DFT results

[HSE06@PBE] vacancy-ordered double perovskite Cs2PbCl6(1 1 0) surface, t_film = 7.7 Å: calculated lowest direct band-gap energy E_dir = 2.787 eV
[PET-OMAD-S (machine-learned potential)] ordered Si1.5Ge0.5C (space group I-4m2, #119): elastic tensor component C44 = 104.4 GPa, ν_VRH = 0.281, empirically estimated Vickers hardness = 11.67 GPa, polycrystalline longitudinal sound velocity = 8.175 km s⁻¹, transverse elastic wave velocity in the polycrystal = 4.513 km s⁻¹, elastic Debye temperature θD = 633.5 K
[MACE-MPA-0 (machine-learned potential)] ordered Sb2Se0.5Te2.5(0 1 0) surface (space group Cm, #8), t_film = 8.5 Å: surface formation energy = 0.22 J/m^2
[DFT-LDA] K2CdSiSe4(1 0 0) surface (space group I-4, #82), t_film = 3.8 Å (remark: doubtful: it includes the strain energy of another functional's geometry): surface formation energy = 0.39 J/m^2
[DFT (PBEsol)] MoIr (space group P-6m2, #187), neutral Ir antisite on the Mo site, Mo-rich environment, 36 atoms per supercell: formation energy E_f = 0.13 eV
[HSE06 hybrid DFT] Cu2S, (001) film, about 8 Å thick, with lithium in place of the outermost copper: EA = 2.17 eV
[DFT (PBE)] SnSi4C3Ge2 (space group Cm), neutral Ge interstitial, 30-atom cell: largest displacement magnitude among host-lattice atoms = 2.040 Å
[PBE0@PBE] ordered Mg0.5Zn0.5S0.5Se0.5(11-20) surface (space group P3m1, #156), t_film = 10.1 Å: IP = 7.13 eV
[DFT (PBEsol)] Fe2O3 (space group R-3c), (0001) surface, 6.6 Å film: E_vac − EF = 4.15 eV; vs measured: work function = 5.4 eV (α, single crystal, (0001) face, polished and annealed)
[DFT (PBEsol)] MgW(1 0 0) surface (space group Cmmm, #65), t_film = 11.8 Å: mean density of states in a window of roughly ±0.2 eV centred on EF = 0.793 states/eV per atom
[SevenNet-l3i5 (machine-learned potential)] ordered Mg0.5Zn0.5ScAlO4 (space group Imm2, #44): E_f = -2.90 eV per atom
[DFT (PBE)] GeSi3O8 (space group Pmmm), neutral O vacancy (site 4 of 4), 36-atom cell: average outward displacement of the defect's nearest neighbors = -0.017 Å, largest displacement magnitude among host-lattice atoms = 0.086 Å
[DFT (PBE)] TiMoCoAl5 (space group P4/mmm), Sc substituting for Mo, 1 in 4 (remark: doubtful): substitutional energy = -0.66 eV
[DFT-LDA] GeSi2N4 (space group Pm, #6), neutral Ge antisite on the Si site (site 2 of 4), 28-atom supercell, elemental reference states (remark: doubtful: it includes the strain energy of another functional's geometry): formation energy E_f = 2.59 eV
[DFT (PBEsol)] Na3VO4 (space group I-42m, #121), neutral O vacancy, 32-atom supercell at +2.4% (001) epitaxial strain: average outward displacement of the defect's nearest neighbors = 0.194 Å, largest displacement magnitude among host-lattice atoms = 0.221 Å
[DFT (PBEsol)] BiPO4(1 0 0) surface (space group Cmcm, #63), t_film = 10.5 Å: EA = 4.24 eV
[LDA+SOC] ZrTa2Si6 (space group C222) (remark: doubtful: it includes the strain energy of another functional's geometry): E_f = -0.58 eV per atom
[DFT (PBEsol)] Na2LiSbO4 (space group P-6m2, #187), Mg-for-Li substitution, -1% biaxial strain in the (0001) plane (indexed on the ordered cell), 1 in 4: substitutional energy = -2.13 eV
[DFT (PBEsol)] ordered PbSe0.8Te0.2(1 0 0) surface (space group C2/m, #12), t_film = 12.6 Å: IP = 4.62 eV
[DFT (PBE)] Mg2ZnAs2P4 (space group P-42m, #111): E_f = -0.05 eV per atom
[DFT-LDA] VSnS4 (space group C2/m, #12), sheet, number of layers: 1: net magnetization = 0.12 μB/atom
[DFT (PBE)] Ta2Si(1 0 0) surface (space group I4/mcm, #140), t_film = 9.2 Å: calculated band gap Eg = 0.00 eV; vs measured: bulk Ta2Si (I4/mcm): band gap = 0 eV (metallic, no gap)
[PBE+D3(BJ)] GeSSe (space group P3m1, #156): lattice parameter along the a axis = 3.509 Å, lattice parameter c = 5.823 Å, ρ = 4.912 g cm⁻³, avg. NN distance rNN = 2.479 Å, average layer spacing d_avg = 5.823 Å; vs measured: GeSSe (β): density = 3.6 g/cm³ (after shock compression)
[EAM (force field)] Pt12Pd2Au (space group C2/m, #12): G_VRH = 56.84 GPa, Hill-averaged Young's modulus = 159.0 GPa, largest normal-mode wavenumber at the simulation cell's Brillouin-zone center = 179.0 cm-1, mixing energy relative to Pt4Pd and Pt4Au in the R-3m structure = -2.677 meV per atom
[DFT (PBE)] Mo: mean density of states in a window of roughly ±0.2 eV centred on EF = 0.631 states/eV per atom, ⟨vF⟩ = 7.781 10⁵ m/s
[DFT (PBEsol)] MgZn5O6 (space group Cm), Li substituting for Zn (site 1 of 5), 1 in 15: lattice parameter along the a axis = 11.78 Å, cell parameter along the b axis = 3.233 Å, lattice parameter c = 7.645 Å, avg. dopant–NN distance (4 neighbors) = 1.980 Å, change in cell volume per atom = -0.943 %
[r2SCAN meta-GGA] Nb2WVO8(0 1 0) surface (space group Cmm2, #35), t_film = 6.8 Å (remark: not the ground state; doubtful): Fermi-level density of states = 0.221 states/eV per atom
[rev-vdW-DF2] ScGe2SbSe5 (space group P3m1, #156), sheet, number of layers: 1 (remark: doubtful): EA = 4.34 eV
[PET-OMat-S (machine-learned potential)] HfNb3N4 (space group Imm2, #44): E_f = -1.25 eV per atom
[DFT (PBE)] TiMo3C2N2 (space group P-3m1, #164), Se-for-C substitution, on 1 of 8 sublattice sites (remark: doubtful: it includes the strain energy of another functional's geometry): substitutional energy = 2.46 eV
[revPBE] MnP-type PdGe(0 1 0) surface, t_film = 7.2 Å: mean density of states in a window of roughly ±0.4 eV centred on EF = 0.417 states/eV per atom
[DFT (PBE)] Ti2Pd3 (space group Cmcm): E_f = -0.60 eV per atom